cobalt (space group Fm3̄m, #225), cleavage on the (111) plane, interlayer spacing 2.00 Å at the cleavage plane by PBEsol → traction (at a rigid opening of 0.15 Å) 20.1 GPa, traction (at a rigid opening of 0.3 Å) 30.6 GPa, traction (at a rigid opening of 0.45 Å) 35.2 GPa, traction (at a rigid opening of 0.55 Å) 35.9 GPa, traction (at a rigid opening of 0.6 Å) 35.7 GPa, traction (at a rigid opening of 0.8 Å) 32.7 GPa
AlN (space group P63mc), cleavage through a sheet of In on Al sites in the (10-10) plane, wurtzite structure, 1.62 In per nm² or 1 per 4 primitive cells of the plane, neutral cell, cut between atomic planes 1.79 Å apart, with Al and N outermost on both sides by r2SCAN → traction (at a rigid opening of 0.25 Å) 37.1 GPa, traction (at a rigid opening of 0.45 Å) 43.2 GPa, traction (at a rigid opening of 0.65 Å) 40.8 GPa, traction (at a rigid opening of 0.9 Å) 33.6 GPa, traction (at a rigid opening of 1.4 Å) 18.7 GPa, traction (at a rigid opening of 2.2 Å) 5.93 GPa
Al (space group Fm-3m), cleavage through a sheet of Ge on Al sites in the (111) plane, 3.63 Ge per nm² or 1 per 4 primitive cells of the plane, neutral cell, cut between atomic planes 2.30 Å apart by r2SCAN → traction (at a rigid opening of 0.25 Å) 9.65 GPa, traction (at a rigid opening of 0.45 Å) 11.7 GPa, traction (at a rigid opening of 0.65 Å) 10.9 GPa, traction (at a rigid opening of 0.9 Å) 8.77 GPa, traction (at a rigid opening of 1.4 Å) 5.21 GPa, traction (at a rigid opening of 2.2 Å) 2.27 GPa
magnesium oxide (space group Fm3̄m, #225), cleavage on the (100) plane, interlayer spacing 2.10 Å at the cut, mixed Mg/O termination on both faces by r2SCAN → traction (at a rigid opening of 0.15 Å) 14.9 GPa, traction (at a rigid opening of 0.3 Å) 19.5 GPa, traction (at a rigid opening of 0.38 Å) 19.9 GPa, traction (at a rigid opening of 0.45 Å) 19.6 GPa, traction (at a rigid opening of 0.6 Å) 17.7 GPa, traction (at a rigid opening of 0.8 Å) 14.1 GPa